Calculated properties

AcAuBi₂ (space group #139) was studied in r2SCAN+rVV10, where its E_f equals -0.71 eV atom⁻¹.
Within r²SCAN, Lu₂YCu (space group #123) is found to have an E_f of -0.08 eV atom⁻¹.
Li₄BeN₂ (space group #166) was studied in r2SCAN+rVV10, where its E_f equals -0.72 eV atom⁻¹.
RbInH₄ (space group #216) was studied in r²SCAN, where its E_f equals -0.09 eV atom⁻¹.